Computed values

HgOsO4 (space group C2/c); r2SCAN+rVV10; interband imaginary permittivity ε″ at 0.5 eV 25; interband imaginary permittivity ε″ at 0.75 eV 17; interband imaginary permittivity ε″ at 1 eV 11; interband imaginary permittivity ε″ at 1.25 eV 4.0; interband imaginary permittivity ε″ at 1.5 eV 1.8; interband imaginary permittivity ε″ at 2 eV 0.81
NiRhPt₂ (space group I4/mmm, no. 139); r2SCAN with spin–orbit coupling; magneto-crystalline anisotropy energy density K_MCA 5.81 MJ/m³; magnetocrystalline energy 1.0 meV per magnetic atom; μ₀H_K 28 T; magnetic hardness parameter √(K/(μ₀M_s²)) 5.10; upper limit of the energy product 56 kJ/m³; spin magnetization μ₀M 0.53 T
Mg₄RhCu (space group P4/mmm, no. 123); r2SCAN; Mg–Rh nearest-neighbor distance 2.67 Å; Mg–Cu nearest-neighbor distance 2.71 Å
MgPdGa (space group Pnma); r2SCAN; N(EF) 0.29 per eV per atom
La₂Ag₄InAl₃ (space group P-4m2, no. 115); r2SCAN; spectral width of the hyperbolic regime 0.00 eV; absorptive part ε2 of the interband dielectric function averaged from 800 to 2500 nm 28
CsK₂Sc(PO₄)₂ (space group P-3m1, no. 164); r2SCAN; me* (DOS) 1.7 m0; CB effective density of states at room temperature 5.4e+19 cm⁻³; energy separation between the two lowest conduction bands 0.20 eV; hole effective mass 3.9 m0; hole DOS mass mdh 8.7 m0; effective density of states in the valence band at room temperature 6.5e+20 cm⁻³
SmEuCuS₃ (space group Pnma, no. 62), 151Eu Mössbauer spectroscopy; r2SCAN; Eu isomer shift relative to EuF₃ -12.4 mm/s; eQV_zz(Eu) -4.39 mm/s; Vzz at the Eu nucleus -3.49 ×10²¹ V/m²; Eu-site field-gradient asymmetry parameter 0.34
MnAl2I6Cl2 (space group C2/m); r2SCAN+U+rVV10; magnetization M 0.00 Bohr magnetons per atom
V₂InC (space group R-3m, no. 166); r2SCAN; V–C nearest-neighbor distance 2.03 Å; V–In nearest-neighbor distance 2.93 Å
Pt₃Sn₂ (space group Cmcm, no. 63); r2SCAN; DOS at EF with SOC 0.37 per eV per atom
La2AuSn3 (space group Fmmm); r2SCAN; CIELAB lightness 75; CIELAB a* 4; yellowness (b*) 1; CIELAB chroma 4
Y₁₀RhCd₃ (space group P6₃/mmc, no. 194); r2SCAN; calculated band gap 0.00 eV
CsHoSiS4 (space group P212121); r2SCAN+rVV10; mean Bader basin volume V_Bader of Cs 38.0 Å³; mean Bader basin volume V_Bader of Ho 15.3 Å³; mean Bader basin volume V_Bader of Si 5.3 Å³; mean Bader basin volume V_Bader of S 31.1 Å³
SrLaPt₂ (space group Amm2, no. 38); r2SCAN; compression modulus 69 GPa
ZrTiInAl (space group P4mm, no. 99); r2SCAN; average Bader charge of Zr 0.78 e; average Bader charge of Ti 0.81 e; average Bader charge of In -0.79 e; average Bader charge of Al -0.80 e
Lu(SeO₃)Cl (space group Pnma, no. 62); r2SCAN; mean Bader basin volume V_Bader of Lu 12.1 Å³; mean Bader basin volume V_Bader of Se 16.1 Å³; mean Bader basin volume V_Bader of Cl 32.2 Å³; mean Bader basin volume V_Bader of O 15.4 Å³